Simulation summary

compound & space group & theory & volume [Å³ per atom] \\
\hline
BiNi2Y5 & I4/mcm & r²SCAN & 25 \\
BaAg2O2 & I41/amd & HSE & 19 \\
RuMg2H6 & Fm-3m & r²SCAN & 8 \\
ZrLi4O4 & Cmcm & r²SCAN & 11 \\